| Crystal | Symmetry | Theory | Result |
|---|---|---|---|
| ZnAgBaSb₂ | I-4m2 | r²SCAN+rVV10 | N_5d(E_F) of Ba in states/(eV·Ba atom) 0.23; N_4d(E_F) of Ag in states/(eV·Ag atom) 0.10; N_3d(E_F) of Zn in states/(eV·Zn atom) 0.011; N_5s(E_F) of Sb in states/(eV·Sb atom) 0.019; N_5p(E_F) of Sb in states/(eV·Sb atom) 0.59 |
| TiMn₃Cu₂S₈ | R-3m | r²SCAN | N_3d(E_F) of Cu in states/(eV·Cu atom) 0.19; N_3d(E_F) of Mn in states/(eV·Mn atom) 0.45; N_3d(E_F) of Ti in states/(eV·Ti atom) 0.81; N_3p(E_F) of S in states/(eV·S atom) 0.33 |
| GaLa₄TeS₂ | P2/m | r²SCAN+rVV10 | N_5d(E_F) of La in states/(eV·La atom) 0.66; N_4f(E_F) of La in states/(eV·La atom) 0.13; N_4s(E_F) of Ga in states/(eV·Ga atom) 0.003; N_4p(E_F) of Ga in states/(eV·Ga atom) 0.66; N_5s(E_F) of Te in states/(eV·Te atom) 0.002; N_5p(E_F) of Te in states/(eV·Te atom) 0.076 |
| CrMn2Fe6 | C2/m | r²SCAN | N_3d(E_F) of Cr in states/(eV·Cr atom) 0.36; N_3d(E_F) of Mn in states/(eV·Mn atom) 0.39; N_3d(E_F) of Fe in states/(eV·Fe atom) 0.46 |
| Pd₇P | Aea2 | r²SCAN | N_4d(E_F) of Pd in states/(eV·Pd atom) 0.46; N_3p(E_F) of P in states/(eV·P atom) 0.28 |
| Y5RuPt2 | Pbam | r²SCAN | N_4d(E_F) of Y in states/(eV·Y atom) 0.65; N_4d(E_F) of Ru in states/(eV·Ru atom) 0.11; N_5d(E_F) of Pt in states/(eV·Pt atom) 0.11 |
| Zn₃Cu₂Ba | Cmcm | r²SCAN | N_5d(E_F) of Ba in states/(eV·Ba atom) 1.02; N_3d(E_F) of Cu in states/(eV·Cu atom) 0.088; N_3d(E_F) of Zn in states/(eV·Zn atom) 0.009 |
| Sc2Zn3Ga | Pmm2 | r²SCAN | N_3d(E_F) of Sc in states/(eV·Sc atom) 1.03; N_3d(E_F) of Zn in states/(eV·Zn atom) 0.015; N_4s(E_F) of Ga in states/(eV·Ga atom) 0.013; N_4p(E_F) of Ga in states/(eV·Ga atom) 0.24 |
| Y₂Ge | P-62m | r²SCAN | N_4d(E_F) of Y in states/(eV·Y atom) 0.39; N_4s(E_F) of Ge in states/(eV·Ge atom) 0.010; N_4p(E_F) of Ge in states/(eV·Ge atom) 0.13 |
| PdFe₂Ba₃O₉ | P-3m1 | r²SCAN+U | N_5d(E_F) of Ba in states/(eV·Ba atom) 0.068; N_3d(E_F) of Fe in states/(eV·Fe atom) 0.17; N_4d(E_F) of Pd in states/(eV·Pd atom) 1.79; N_2p(E_F) of O in states/(eV·O atom) 0.71 |
| CoWTi₂ | P4/mmm | r²SCAN | N_3d(E_F) of Ti in states/(eV·Ti atom) 0.59; N_5d(E_F) of W in states/(eV·W atom) 0.73; N_3d(E_F) of Co in states/(eV·Co atom) 0.30 |
| Al₁₄GaSi | Amm2 | r²SCAN | N_4s(E_F) of Ga in states/(eV·Ga atom) 0.099; N_4p(E_F) of Ga in states/(eV·Ga atom) 0.22; N_3p(E_F) of Al in states/(eV·Al atom) 0.23; N_3p(E_F) of Si in states/(eV·Si atom) 0.24 |
| Sr4Rh | Cmce | r²SCAN+rVV10 | N_4d(E_F) of Sr in states/(eV·Sr atom) 0.63; N_4d(E_F) of Rh in states/(eV·Rh atom) 0.13 |
| Fe₈WZr₃ | R3m | r²SCAN | N_4d(E_F) of Zr in states/(eV·Zr atom) 0.48; N_5d(E_F) of W in states/(eV·W atom) 1.33; N_3d(E_F) of Fe in states/(eV·Fe atom) 0.44 |
| La4Ni3O10 | Cmce | r²SCAN+U | N_5d(E_F) of La in states/(eV·La atom) 0.006; N_4f(E_F) of La in states/(eV·La atom) 0.005; N_3d(E_F) of Ni in states/(eV·Ni atom) 0.19; N_2p(E_F) of O in states/(eV·O atom) 0.12 |
| La2Cu4Ga3Sn | P-4m2 | r²SCAN | N_5p(E_F) of Sn in states/(eV·Sn atom) 0.27 |